DFT results

compound; space group; functional; remark; energy of mixing from BN and BP in the P63/mmc structure [meV/atom]
B6P5N; P-62m; vdW-DF; doubtful: it includes the strain energy of another functional's geometry; 146.7